DFT results

We ran PET-OMAD-S+D3(BJ) (machine-learned potential) on rhombohedral MgY2HfO6 (No. 148) and found that its elastic modulus C44 is 41.02 GPa, its ν_H is 0.261, its aggregate compressional wave velocity V_P is 5.396 km s⁻¹, its transverse acoustic velocity v_T in polycrystalline form is 3.067 km s⁻¹ and its θ_D^el is 442.4 K.
We ran DFT (PBEsol) on tetragonal ordered Cd0.6Hg0.4Se (No. 119) (+1% [100] uniaxial strain) and found that its strain energy E_s is 0.365 meV atom⁻¹ and its uniaxial stress (tension positive) is 0.415 GPa.
We ran SevenNet-l3i5 (machine-learned potential) on rhombohedral Sc2C3N6 (No. 167) (remark: without LO-TO splitting) and found that its maximum zone-center phonon frequency (no LO-TO splitting) is 2317 1/cm.
We ran PET-OMat-S (machine-learned potential) on trigonal ZrHfNbN3 (No. 156) (-2.25% biaxial strain parallel to (0001)) and found that its strain energy E_s is 11.32 meV atom⁻¹ and its average in-plane stress (tensile positive) is -6.999 GPa.